B2GP-PLYP-D3(BJ)//ωB97X-D3(BJ) run on electron-impact ion-pair formation from gas-phase WCl(NH2) yielding WCl⁺ and NH2⁻ (remark: not checked against measurements; a ground state's spin is unsure) finished: thermochemical reaction threshold ΔE(0 K) = 11.46 eV
PBE0-D3(BJ)//ωB97X-D3(BJ) run on the gas-phase ion-pair formation e⁻ + ClF3 → ClF2⁺ + F⁻ + e⁻ (remark: not checked against measurements) finished: thermochemical reaction threshold ΔE(0 K) = 9.57 eV
PBE0-D3(BJ)//ωB97X-D3(BJ) run on gas-phase DEA reaction SnH2(OH)2 + e⁻ → SnH(OH)2 + H⁻ (remark: not checked against measurements) finished: thermochemical reaction threshold ΔE(0 K) = 2.36 eV
ωB97M-V//ωB97X-D3(BJ) run on gas-phase dissociative electron attachment e⁻ + TiF2(NMe2)2 → TiF2(NMe2) + NMe2⁻ (remark: not checked against measurements) finished: thermochemical reaction threshold ΔE(0 K) = 2.54 eV
B2GP-PLYP-D3(BJ)//ωB97X-D3(BJ) run on gas-phase dissociative ionization e⁻ + SnH2(NMe2) → SnH(NMe2) + H⁺ + 2 e⁻ (remark: not checked against measurements) finished: thermochemical reaction threshold ΔE(0 K) = 14.92 eV
B2GP-PLYP-D3(BJ)//ωB97X-D3(BJ) run on the gas-phase ion-pair formation e⁻ + AlMeCl → AlCl⁺ + CH3⁻ + e⁻ (remark: not checked against measurements) finished: thermochemical reaction threshold ΔE(0 K) = 10.62 eV
PBE0-D3(BJ)//ωB97X-D3(BJ) run on the gas-phase dissociative ionization e⁻ + InCl2(dmae) → InCl(dmae)⁺ + Cl + 2 e⁻, dmae: 2-dimethylaminoethoxo (remark: not checked against measurements) finished: thermochemical reaction threshold ΔE(0 K) = 10.49 eV
PBE0-D3(BJ)//ωB97X-D3(BJ) run on Cl⁻ formation from gaseous CHFClI by electron-induced ion-pair dissociation, leaving CHFI⁺ (remark: not checked against measurements) finished: thermochemical reaction threshold ΔE(0 K) = 8.01 eV
PBE0-D3(BJ)//ωB97X-D3(BJ) run on the gas-phase dissociative ionization e⁻ + Ru(dmpd) → Ru⁺ + dmpd + 2 e⁻, dmpd: 2,4-dimethylpentadienyl (remark: not checked against measurements; an atom's spin-orbit lowering may be too small) finished: thermochemical reaction threshold ΔE(0 K) = 10.19 eV
ωB97M-V//ωB97X-D3(BJ) run on gas-phase dissociative ionization e⁻ + TiEtCl → TiEt⁺ (rearranged) + Cl + 2 e⁻ (remark: not checked against measurements) finished: thermochemical reaction threshold ΔE(0 K) = 10.92 eV
B2GP-PLYP-D3(BJ)//ωB97X-D3(BJ) run on gas-phase dissociative ionization e⁻ + SnMe3(NH2) → SnMe3 + NH2⁺ + 2 e⁻ (remark: not checked against measurements) finished: thermochemical reaction threshold ΔE(0 K) = 14.36 eV
ωB97M-V//ωB97X-D3(BJ) run on gas-phase electron-impact dissociative ionization RuO + e⁻ → O⁺ + Ru + 2e⁻ (remark: not checked against measurements; an atom's spin-orbit lowering may be too small) finished: thermochemical reaction threshold ΔE(0 K) = 18.44 eV
r²SCAN-D4//ωB97X-D3(BJ) run on gas-phase ion-pair formation e⁻ + Ni(CO)3(NCMe) → Ni(CO)2(NCMe)⁻ + CO⁺ + e⁻, NCMe: acetonitrile (remark: not checked against measurements) finished: thermochemical reaction threshold ΔE(0 K) = 14.51 eV
ωB97M-V//ωB97X-D3(BJ) run on gas-phase dissociative ionization e⁻ + LuMe3 → LuMe2 + CH3⁺ + 2 e⁻ (remark: not checked against measurements) finished: thermochemical reaction threshold ΔE(0 K) = 12.64 eV
ωB97M-V//ωB97X-D3(BJ) run on electron-impact ion-pair formation from gas-phase HfCl3(OH) yielding HfCl3⁺ and OH⁻ (remark: not checked against measurements) finished: thermochemical reaction threshold ΔE(0 K) = 11.86 eV
PBE0-D3(BJ)//ωB97X-D3(BJ) run on gas-phase dissociative electron attachment e⁻ + In(dmp) → In⁻ + dmp, dmp: 3-dimethylaminopropyl (remark: not checked against measurements; an atom's spin-orbit lowering may be too small) finished: thermochemical reaction threshold ΔE(0 K) = 2.00 eV
B2GP-PLYP-D3(BJ)//ωB97X-D3(BJ) run on the gas-phase dissociative electron attachment e⁻ + nPrNH2 → CH3CH2CHNH2⁻ + H, parent molecule: propylamine (remark: not checked against measurements) finished: thermochemical reaction threshold ΔE(0 K) = 4.17 eV
r²SCAN-D4//ωB97X-D3(BJ) run on the gas-phase dissociative electron attachment e⁻ + HCN → CN⁻ + H, parent molecule: hydrogen cyanide (remark: not checked against measurements) finished: thermochemical reaction threshold ΔE(0 K) = 1.53 eV
ωB97M-V//ωB97X-D3(BJ) run on gas-phase EI fragmentation pathway SnClBr + e⁻ → SnBr + Cl⁺ + 2e⁻ (remark: not checked against measurements) finished: thermochemical reaction threshold ΔE(0 K) = 16.86 eV
CCSD(T)//ωB97X-D3(BJ) run on the gas-phase dissociative ionization e⁻ + P(O)H2 → PH2⁺ + O + 2 e⁻ (remark: not checked against measurements) finished: thermochemical reaction threshold ΔE(0 K) = 14.35 eV
r²SCAN-D4//ωB97X-D3(BJ) run on gas-phase ion-pair formation e⁻ + HfMeF → HfMe⁺ + F⁻ + e⁻ (remark: not checked against measurements; the spin-orbit correction may lower a closed shell slightly too much) finished: thermochemical reaction threshold ΔE(0 K) = 9.96 eV
r²SCAN-D4//ωB97X-D3(BJ) run on gas-phase dissociative electron attachment e⁻ + Ru(chd)(CO)3 → Ru(CO)3⁻ + chd, chd: 1,3-cyclohexadiene (remark: not checked against measurements) finished: thermochemical reaction threshold ΔE(0 K) = 0.78 eV
r²SCAN-D4//ωB97X-D3(BJ) run on reaction Fe(CO)3(PH3)(g) + e⁻ → Fe(CO)3(g) + PH3⁺(g) + 2e⁻ (remark: not checked against measurements; a ground state's spin is unsure) finished: thermochemical reaction threshold ΔE(0 K) = 11.00 eV
B2GP-PLYP-D3(BJ)//ωB97X-D3(BJ) run on the gas-phase dissociative electron attachment e⁻ + n-C3F7I → C2F5⁻ + CF2I, parent molecule: heptafluoro-1-iodopropane (remark: not checked against measurements) finished: thermochemical reaction threshold ΔE(0 K) = 1.78 eV
B2GP-PLYP-D3(BJ)//ωB97X-D3(BJ) run on gas-phase ion-pair formation e⁻ + AlMe2(SMe) → AlMe2⁺ + SMe⁻ + e⁻ (remark: not checked against measurements) finished: thermochemical reaction threshold ΔE(0 K) = 8.28 eV
CCSD(T)//ωB97X-D3(BJ) run on gas-phase dissociative electron attachment e⁻ + YMe3 → YMe2⁻ + CH3 (remark: not checked against measurements) finished: thermochemical reaction threshold ΔE(0 K) = 1.69 eV
CCSD(T)//ωB97X-D3(BJ) run on gas-phase dissociative electron attachment e⁻ + SeCl(OMe) → SeCl⁻ + OCH3 (remark: not checked against measurements) finished: thermochemical reaction threshold ΔE(0 K) = -0.04 eV
r²SCAN-D4//ωB97X-D3(BJ) run on gas-phase DEA reaction AsH2(NH2) + e⁻ → AsH(NH2) + H⁻ (remark: not checked against measurements) finished: thermochemical reaction threshold ΔE(0 K) = 2.11 eV
B2GP-PLYP-D3(BJ)//ωB97X-D3(BJ) run on gas-phase dissociative ionization e⁻ + Ge(OH)(dmamp) → Ge(OH)⁺ + dmamp + 2 e⁻, dmamp: 1-dimethylamino-2-methyl-2-propoxo (remark: not checked against measurements) finished: thermochemical reaction threshold ΔE(0 K) = 11.53 eV
r²SCAN-D4//ωB97X-D3(BJ) run on gas-phase DEA channel Co(allyl) + e⁻ → allyl⁻ + Co (remark: not checked against measurements) finished: thermochemical reaction threshold ΔE(0 K) = 1.49 eV
r²SCAN-D4//ωB97X-D3(BJ) run on reaction RuI2(CO)(g) + e⁻ → RuI2(g) + CO⁺(g) + 2e⁻ (remark: not checked against measurements) finished: thermochemical reaction threshold ΔE(0 K) = 15.80 eV
B2GP-PLYP-D3(BJ)//ωB97X-D3(BJ) run on gas-phase dissociative electron attachment e⁻ + Mo(NtBu)2Cl2 → Mo(NtBu)2Cl + Cl⁻ (remark: not checked against measurements; spin-contaminated) finished: thermochemical reaction threshold ΔE(0 K) = 1.06 eV